Calculated properties

[r2SCAN+U] CoAl3O6 in R3, rhombohedral: hole effective mass in the ab plane = 4.4 m_e, c-axis hole effective mass = 6.1 m_e
[r2SCAN+rVV10] BiSiSe3 in R-3, rhombohedral: number of 6s electrons per bismuth atom in filled states = 2.0, Bi 6s-band center vs. VBM (occupied states) = -10.72 eV, number of 6p electrons per bismuth atom in filled states = 2.3, number of 3p electrons per silicon atom in filled states = 2.4, number of 4p electrons per selenium atom in filled states = 4.5, Se 4p-band center vs. VBM (occupied states) = -2.92 eV